wurtzite ZnO(10-10) face after fluorination to 11.9 F atoms per nm², surface Zn atom (bonded to 2 F and 2 O, and to Cl of the adsorbate; 1.3 Å below the adsorbate-free surface's top heavy atom) beside reacted TiCl4 (split into Cl3Ti (on F, O and Zn) and Cl (on Zn)), at a coverage of 0.75/nm² / PBEsol ΔSCF on r²SCAN+rVV10 geometries (remark: its lab check passed, but had no case like this; the surface is metastable, as it has a lower form; other products may be lower) / Zn 2p3/2 relative binding energy (substrate line set to zero) 0.58 eV